DFT results

* Al3FePt2Hf3 (P-62m): DFT-r2SCAN magnetic moment 0.13 μB/atom
* RuSrO3 (I4/mcm), P = 3 GPa: DFT-PBEsol magnetic moment 0.31 μB/atom [observed: RuSrO3 (orthorhombic perovskite, Pnma) at ambient pressure: saturation moment per atom 0.28 μB]
* Ni4S (I-42m), fixed Pd4S cell: mBEEF magnetic moment 0.42 μB/atom
* CrGa2TeO8 (Cmmm), -2.4% (001) biaxial strain: TM magnetic moment 0.17 μB/atom
* Co4FeW3 (I4/mmm): DFT-PBEsol magnetic moment 0.00 μB/atom
* In3Ir4Fe (P4/mmm): DFT-r2SCAN magnetic moment 0.55 μB/atom
* Al2CoTeO8 (Cmmm): DFT-HSE06 magnetic moment 0.08 μB/atom
* RuTiTaO6 (P42nm), -1% biaxial strain in the (001) plane: DFT-r2SCAN magnetic moment 0.11 μB/atom